Computed values

| Formula | Method | Remark | Minimum energy thermochemically required for the reaction at 0 K [eV] |
|---|---|---|---|
| gas-phase dissociative ionization e⁻ + SiH2(NHtBu)2 → SiH2(NHtBu) + NHtBu⁺ (rearranged) + 2 e⁻ | B2GP-PLYP-D3(BJ)//ωB97X-D3(BJ) | not checked against measurements | 9.19 |
| gas-phase DEA channel Nb(NH₂)₅ + e⁻ → Nb(NH₂)₄⁻ + NH₂ | PBE0-D3(BJ)//ωB97X-D3(BJ) | not checked against measurements; a ground state's spin is unsure | 3.08 |
| dissociative electron attachment to gas-phase Mg(OH) giving OH⁻ and Mg | B2GP-PLYP-D3(BJ)//ωB97X-D3(BJ) | not checked against measurements | 1.36 |
| dissociative (e,2e) reaction of gas-phase CoHCl leading to neutral CoCl and the H⁺ ion | r2SCAN-D4//ωB97X-D3(BJ) | not checked against measurements | 16.23 |